DFT results

Formula & Space group & Functional & Result \\
\hline
Cs$_2$AsH & Cmcm & r2SCAN+rVV10 & volume 40 Å³ per atom \\
CsK2Mo3F12 & R-3m & r2SCAN+U & hole mass (in the ab plane) 4.1 m_e \\